DFT results

Formula, Space group, System, Functional, Wavenumber of the lowest-lying optical phonon at the Brillouin zone centre (negative if imaginary) [cm^-1]
CoMn2Ni9, P-3m1, -, MACE-MPA-0 (machine-learned potential), 120.8
ScGaAl2N4, Cmmm, -, PET-OMAD-S (machine-learned potential), 189.3
LiLuNiSn, F-43m, -2% biaxial strain in the (001) plane, LDA, 147.9
Au2Cu, C2/m, on the lattice of PdAu2, EAM (force field), 55.31